- Br3Mg2PSn (No. 123): SevenNet-l3i5 (machine-learned potential) arithmetic mean of the Voigt and Reuss shear moduli 24.47 GPa, E_VRH 63.39 GPa, elastic modulus C11 101.7 GPa, elastic modulus C12 28.52 GPa, elastic modulus C13 24.31 GPa, elastic modulus C33 106.3 GPa